{"compound": "MnAl2O4 spinel", "method": "r2SCAN", "magnetic moment [μB/atom]": 0.0}
{"compound": "ordered Hg0.5Zn0.5SiP2", "space_group": "I-4, #82", "method": "r2SCAN", "average volume per atom [Å^3/atom]": 20}
{"compound": "Cu6SnWSe8", "space_group": "F-43m, #216", "method": "HSE06 with spin-orbit coupling where it matters, averaged at 300 K, over all directions", "average hole effective mass (HSE06) [m0]": 0.92}
{"compound": "scheelite-type EuMoO4", "method": "r2SCAN", "incompressibility [GPa]": 81}
{"compound": "TaAl2", "space_group": "I41/amd, #141", "method": "r2SCAN", "ΔHf [eV/atom]": -0.3}
{"compound": "MgGa2GeN4", "space_group": "I-42m, #121", "system": "(102)-oriented surface", "method": "r²SCAN+rVV10", "ionisation energy [eV]": 5.3}
{"compound": "LaAgSi2", "space_group": "Cmcm, #63", "method": "r2SCAN", "average volume per atom [Å^3/atom]": 21}
{"compound": "ordered Sc0.25Ga0.75N", "space_group": "Cm, #8", "method": "an optimally tuned hybrid (PBE-based, with a spin-orbit correction)", "calculated difference between the minimum direct gap and the fundamental gap with the optimally tuned hybrid functional [eV]": 0.05}
{"compound": "Cd2ZnSe2S", "space_group": "Cmc21, #36", "system": "temperature: 300, mass of: Cd, mass: 200.6", "method": "Boltzmann equation in r²SCAN+rVV10, with Cd's mass set to 200.6", "relative coherence contribution to the lattice thermal conductivity at 300 K (BTE, r2SCAN, one element's mass changed) [%]": 1.47, "r2SCAN BTE 4ph share of heat-carrying phonon scattering at T = 300 K with mass substitution on one element [%]": 26.2, "κ-weighted median phonon MFP at 300 K with mass substitution on one element (Boltzmann transport, r2SCAN meta-GGA) [nm]": 182.3, "a-axis lattice thermal conductivity κ_lat at 300 K with mass substitution on one element (r2SCAN, phonon BTE) [W/(m·K)]": 3.64, "κl,b (300 K, BTE, r2SCAN, mass substitution on one element) [W/(m·K)]": 4.09, "phonon thermal conductivity in the c direction at 300 K from the BTE with r2SCAN force constants and one element assigned a different mass [W/(m·K)]": 4.33}
{"compound": "Rb2SiAs2", "space_group": "Ibam", "method": "r2SCAN", "shear modulus [GPa]": 10, "Young's modulus of elasticity [GPa]": 27}
{"compound": "orthorhombic GeS", "space_group": "Pnma, #62", "method": "HSE06 with spin-orbit coupling", "Eg,dir − Eg (HSE06+SOC) [eV]": 0.01, "spin–orbit lowering of the HSE06 gap Eg [eV]": 0.00}
{"compound": "Sc4SiS2", "space_group": "Cmcm", "system": "(023) surface", "method": "r2SCAN", "electron work function [eV]": 3.1}